First-principles data

| compound | symmetry | theory | remark | ΔH_mix relative to Mg2Sb2O7 (C2/m) and Zn2Sb2O7 (C2/m) [meV/atom] |
|---|---|---|---|---|
| monoclinic ZnMgSb2O7 | C2, no. 5 | HSEsol | doubtful: it includes the strain energy of another functional's geometry | 3.199 |